Crystal & Symmetry & System & Functional & Remark & Result \\
\hline
amorphous In-Zn oxide (In:Zn = 1:5) & - & H on metal at an O vacancy holding one H (charge +1) & r²SCAN & such values missed their lab check, which had only other elements; a learned potential made the glass; some sites include a lasting rearrangement of the glass & magnitude of the ²H NQCC C_Q, 19-site average 0.048 MHz; smallest ²H NMR quadrupolar coupling magnitude C_Q in a set of 19 sites 0.027 MHz; upper end of the range of ²H C_Q magnitudes at 19 sites 0.065 MHz; ²H C_Q magnitude std. dev. (1σ, 19 sites) 0.011 MHz; site-averaged ²H quadrupolar coupling magnitude abs(C_Q) over 7 sites bonded to 1 In and 1 Zn 0.047 MHz; ²H quadrupole coupling constant magnitude C_Q averaged over the 7 sites where the ²H bonds to 2 Zn 0.054 MHz \\
Al2O3 on 4H-SiC(0001) & - & O atom (bonded to 1 C at 1.45 Å and 1 Al at 1.76 Å with an angle of 138°; 2.4 Å from the defect's centre; 0.6 Å into the amorphous Al2O3 from the interface at the C face (000-1) of 4H-SiC) at an O vacancy (charge 0; 1.8 Å into the amorphous Al2O3 from the interface at the C face (000-1) of 4H-SiC) in a stack & PBEsol ΔSCF on HSE06 geometries & atoms' shifts narrowly missed their lab check; one small model of the interface & O 1s binding energy shift relative to the average inside the defect-free amorphous Al$_{2}$O$_{3}$ -0.20 eV; initial-state contribution to the O 1s core-level shift relative to the mean line position inside defect-free amorphous Al$_{2}$O$_{3}$ 0.76 eV; final-state relaxation component of the oxygen 1s photoemission shift from the average line inside the amorphous Al$_{2}$O$_{3}$ before the defect is introduced -0.96 eV \\
(OH + H)/Si(100)-(2×1) at one pair per dimer with all OH along the same edge of the row & - & reaction O-H* + Zr(NMe2)4 → O-Zr(NMe2)3* + HNMe2 (first ligand exchange), 1.18 nm² cell & RPBE//r2SCAN+rVV10 & not checked against measurements & reactant adsorption energy (negative if bound) 0.57 eV \\
gas-phase ligand exchange Al(CH3CH(CH3)O)(CH3)2 + SiCl(CH3)3 → Al(CH3CH(CH3)O)(CH3)Cl + Si(CH3)4 & - & - & PW6B95-D3(BJ)//ωB97X-D3(BJ) & not checked against measurements & enthalpy of the singlet transition state relative to the separated reactants at 298 K 72.3 kJ/mol \\
Ru(CH2C(CH)CH2)(CO)3 adsorbed on Al/Ru-terminated RuAl(110) & - & - & rev-vdW-DF2 & a ligand is bound by another atom than usual & max. C-C bond length (adsorbate) 1.47 Å; longest Ru-O bond length in the adsorbate 2.28 Å; longest C-O bond length in the adsorbate 1.24 Å \\
orthorhombic HfO$_{2}$ & Pca2$_{1}$ & Sr substitutional on Hf neighboring a Sr substitutional on Hf (Sr$_{\mathrm{Hf}}$–Sr$_{\mathrm{Hf}}$), charge 0, spin 1, about C1 symmetry, nucleus: O with 1 O at 2.07 Å, 2 Hf at 2.10 to 2.11 Å and 1 Sr at 2.32 Å, with the most spin & HSE06 & the electron may be partly the host's own & ¹⁷O A-tensor eigenvalue of smallest magnitude 19.9 MHz; intermediate-magnitude principal value of the ¹⁷O hyperfine tensor 20.2 MHz; largest-magnitude principal value of the ¹⁷O hyperfine tensor -128 MHz; core spin-polarisation contribution to A$_{iso}$(¹⁷O) 42.6 MHz \\
beta-Ga$_{2}$O$_{3}$ & C2/m & Li substitutional on Ga neighboring a H interstitial defect (Li$_{\mathrm{Ga}}$–H$_{\mathrm{i}}$), charge +1, spin 1, on the Ga site with 4 O at a mean 1.84 Å, about Cs symmetry, nucleus: Ga with 4 O at 1.82 to 1.89 Å, 1.89 Å from the atom with the most spin, mean of 2 alike & r2SCAN on HSE06 geometries & - & net spin within the atom's Voronoi cell -0.006 electrons \\
adsorbate-free As-terminated Si(001) surface with 2×1 periodicity & - & neutral S atom on Si's site, 2.36 nm² cell & rev-vdW-DF2//r2SCAN+rVV10 & r2SCAN+rVV10 missed its lab check; includes a rearrangement of the surface; may include the trapping of the dopant's carrier & ΔE$_{seg}$ (L9 → L2), <0 favourable -0.29 eV; segregation energy from the ninth to the third atomic layer (between the dimer rows), negative if favourable 0.01 eV; E$_{seg}$, 9th → 3rd layer, under a dimer row (negative if favorable) -0.15 eV \\
α-cristobalite SiO2(101) with 4.9 single silanols per nm² & - & band of the Zr-O stretch of OH bonded to Hf and Zr (mixed with the Hf-O stretch of O bonded to Hf and Zr; one mode per cell) at the reacting site after the step Zr-O-H* + Hf(NMe2)4 → Zr-O-Hf(NMe2)3* + HNMe2 (earlier: ZrCl4 binds at O-H and loses Cl as HCl, then H2O replaces the grafted group's Cl with OH, releasing HCl (three times)), 1.6 nm² cell & rev-vdW-DF2 & such values missed their lab check in r2SCAN+rVV10; the product may have lower forms; less sure, as it couples to atoms that were held & harmonic normal-mode frequency 520 1/cm \\
TiSi$_{2}$O$_{6}$ in non-crystalline form & - & reaction Ti-O + NH3 → Ti-NH2 + H-O of one molecule with one Ti-O bond, at one 1.82 Å bond picked for a low transition state, with the attacked Ti bonded to 6 O, and the leaving O to 1 Si and 1 Ti at an angle of 140° to the bond & PBE0-D3(BJ) on r2SCAN+rVV10 geometries & a learned potential made the glass & calculated Γ-point band gap of the cell before the molecule is introduced 5.79 eV; calculated Γ-point band gap of the supercell in the pre-reaction complex 5.57 eV \\
ferroelectric LiNbO3 & R3c & interstitial Pd & G0W0 from r2SCAN + r2SCAN relaxation energies & a lower state may be missing; less sure for a partly filled d or f shell; an unsure finite-size correction; a charge may not be stable; the host's gap is unsure; the guest may have taken a host atom's site; not converged with the cell's size; not checked against measurements & ε(4+/3+) − E$_{v}$ 2.46 eV \\
ZnTe & F-43m & cleavage on the (111) plane, with a stepped cut in a cell of 8.65 × 8.65 Å at 60° & PBEsol on rescaled r2SCAN geometries & not checked against measurements; may depend on the slab's thickness & relaxed work of separation W$_{sep}$ for the lowest-energy structure found with r2SCAN (both surfaces combined) 0.859 J/m2 \\
clean Co(0001) & - & ordered monolayer of the phosphonic acid C6H6F9O3P (R-PO(OH)2 → RPO3H* + ½ H2, R = 1H,1H,2H,2H-perfluorohexyl), 2.72 molecules per nm², 1 per cell & BEEF-vdW on rev-vdW-DF2 geometries & not checked against measurements; uncertain by about 0.2 μB & Δμ$_{spin}$ of the ferromagnetic slab (coated − uncoated) 0.1 μB per molecule \\
interstitial O near the interface of orthorhombic Hf0.5Zr0.5O2(100) on amorphous SiO2 & - & 5.6 Å into the orthorhombic Hf0.5Zr0.5O2 from interface 2, bonded to 2 Hf + 1 O at charge 0, bonded to 2 Hf + 1 Zr at charge -2, Fermi level at the VBM of orthorhombic Hf0.5Zr0.5O2, against O2 molecules & HSE06 & one site in one model; not checked against measurements & ΔE$_{f}$, charge state 0 1.60 eV; ΔE$_{f}$, charge state -1 4.48 eV; ΔE$_{f}$, charge state -2 6.24 eV \\
gas-phase dissociation MgCp(SMe)⁺ → MgCp + SMe⁺ (rearranged) & - & - & ωB97M-V//ωB97X-D3(BJ) & not checked against measurements & dissociation energy D_0 3.12 eV \\
amorphous In-Ga-Zn oxide (In:Ga:Zn = 1:4:1) & - & O atom (bonded to 3 Ga; 3.87 Å from the defect) at interstitial H (charge -1; as a hydroxyl; nearest metals Ga at 2.3 Å, Ga at 2.5 Å, Ga at 2.5 Å, Ga at 2.6 Å and Ga at 2.7 Å) & LAK on r2SCAN geometries & such values missed their lab check; a learned potential made the glass; it may ionize in a larger cell; metals trap two of the electrons, and in HSE06 such forms are almost never as stable as charge +1 & C_Q (e²qQ/h) of ¹⁷O 4.84 MHz \\